Calculated properties

compound; case; theory; remark; isotropic ²⁷Al hyperfine coupling a [MHz]; axial ²⁷Al hyperfine coupling b (A∥ = a + 2b) [MHz]
α-aluminum(III) oxide; zirconium at the aluminum position paired with zirconium at the aluminum position, charge -1, spin 1/2, about Ci symmetry, nucleus: Al with 6 O at 1.74 to 2.05 Å, 3.33 Å from the atom with the most spin, mean of 2 alike; r2SCAN on HSE06 geometries; the isotropic part lacks core polarization; 18.1; 1.09
aluminium nitride; oxygen at the nitrogen position paired with zirconium at the aluminum position, charge 0, spin 1, about Cs symmetry, nucleus: Al with 4 N at 1.84 to 1.90 Å, 3.26 Å from the atom with the most spin, mean of 2 alike; DD-PBE0 on HSE06 geometries; "the ground state is unsure; the isotropic part lacks core polarization"; 13.2; 0.88